Ta (P42/mnm), one sulfur atom captured by a single vacancy, the lowest of the inequivalent Ta sites, S next to 8 Ta
functional: DFT-r2SCAN
remark: not checked against measurements; includes the vacancy's move to another kind of site
ZPE-uncorrected E_bind(S_i–vacancy) with attraction taken as positive: 3.17 eV
vacancy trapping energy of interstitial sulfur with zero-point correction (positive when trapping is favorable): 3.20 eV

RhAl (Pm-3m), S bound to the Rh vacancy, S next to 8 Al and 5 Rh
functional: RPBE on rescaled r2SCAN geometries
remark: not checked against measurements; the small cell strains the interstitial, raising its energy
ZPE-uncorrected E_bind(S_i–vacancy) with attraction taken as positive: 3.28 eV
zero-point-corrected vacancy binding energy E_bind of interstitial S (ZPE from r2SCAN, positive when binding is favorable): 3.33 eV